| compound | space group | case | method | result |
|---|---|---|---|---|
| ordered Si0.5Ge0.5C | P-6m2 | -2.25% isotropic strain within the (10-10) plane | LDA | elastic strain energy 12.34 meV atom⁻¹; average in-plane stress (tensile positive) -5.728 GPa |
| Ga2AgNi | Amm2 | - | PBE | formation energy from the elements -0.1 eV atom⁻¹ |